DFT results

- Ga₅Al₂As₄Sb₃ (space group No. 160), under biaxial strain of -1.5% in the (101̄0) plane: SevenNet-0 (machine-learned potential) energy difference ΔE with respect to the unstrained lattice 3.092 meV per atom, average in-plane stress (tensile positive) -1.279 GPa
- Y₂In₂BN₅ (space group No. 166): HISS volume 11.6 A^3/atom
- Rh₄NiRuAl₆ (space group No. 139): HSE03 density of electronic states g(E) within roughly 0.4 eV on either side of the Fermi level 0.235 states/eV per atom
- BaRhSi₃ (space group No. 107): AM05 ΔHf -0.64 eV/atom
- Y₂AlN₃ (space group No. 71): PBE0+SOC calculated E_gap 2.35 eV
- CuAu₂AsS₄ (space group No. 121), in the CuAu₂AsSe₄ lattice: PBEsol density of electronic states g(E) within roughly 0.2 eV on either side of the Fermi level 0.688 states/eV per atom
- KNaTeBr2Cl4 (space group C2): PBEsol electron effective mass 1.10 m0
- MgYNO (space group Pmc21): r2SCAN (remark: doubtful) harmonic average of the effective mass of holes over crystal directions 0.570 m0
- Mg2Cd3S5 (space group R-3m), +1% biaxial strain in the (10-10) plane: SCAN0 calculated Eg (direct) 3.361 eV
- Ra2YMoO6 (space group Fm-3m): HSE06 lowest zone-centre optic mode frequency (negative when imaginary) 86.07 cm-1
- LiZn₂ScO₄ (space group No. 121): r2SCAN volume 11.9 A^3/atom
- Sc₂InN₃ (space group No. 47): r2SCAN (remark: without LO-TO splitting) highest-frequency Γ mode without LO–TO splitting 631 cm-1
- Sn₃InO (space group No. 221): LDA bulk modulus K 70 GPa
- CaY₂AlO (space group No. 123): HSE06 lowest zone-centre optic mode frequency (negative when imaginary) 135.9 cm-1
- MgScPdIn (space group No. 216): PET-MAD-S 1.6 (machine-learned potential) bulk modulus K 79 GPa
- VNO₂F₆ (space group No. 65), at a pressure of 3 GPa: PET-OMat-S+D3(BJ) (machine-learned potential) volume 11.8 A^3/atom
- Ba₂PtAu (space group No. 38): SevenNet-l3i5 (machine-learned potential) volume 32.7 A^3/atom
- ZnS (space group R3m): r2SCAN static relative permittivity 8.5; vs observed: ZnS (ZnS type): static permittivity = 8.3
- MnNi₂ (space group No. 12): r²SCAN+rVV10 (remark: not the ground state) density of electronic states g(E) within roughly 0.2 eV on either side of the Fermi level 0.498 states/eV per atom, spin polarization P close to the Fermi level -38.35 %, maximum atom-resolved spin moment 3.637 Bohr magnetons
- PdInSb (space group No. 69): HSE06 calculated E_gap 0.00 eV
- WPdNi2 (space group I-4m2): PBEsol bulk modulus K 270 GPa
- C54 titanium disilicide (space group No. 70), under biaxial strain of +2% in the (010) plane: HISS density of electronic states g(E) within roughly 0.2 eV on either side of the Fermi level 0.279 states/eV per atom
- SrCdH₂O₂F₂ (space group No. 6), in the CaCdH₂O₂F₂ lattice: r²SCAN+D3(BJ)-ATM calculated E_gap 3.98 eV
- Sb₃PS₂Se₄ (space group No. 8): rVV10 calculated E_gap 0.48 eV